First-principles data

According to r²SCAN+rVV10, a wurtzite Zn0.67Mg0.33O(0001) film sandwiched between two Pd(111) electrodes under short-circuit boundary conditions (8 cation planes, zigzag-chain ordered alloy of the minority cation, fcc Pd clamped to the film's in-plane lattice parameter, abrupt single-domain supercell, at the interface facing the tail of P) (remark: not checked against measurements) has an areal density of contacts from the film's O to the electrode's Pd of 11.0 per nm², a shortest length of contacts from the film's O to the electrode's Pd of 2.17 Å, a mean length of contacts from the film's O to the electrode's Pd of 2.18 Å, an areal density of contacts from the film's Zn to the electrode's Pd of 14.7 per nm², a shortest length of contacts from the film's Zn to the electrode's Pd of 2.68 Å and a mean length of contacts from the film's Zn to the electrode's Pd of 2.99 Å.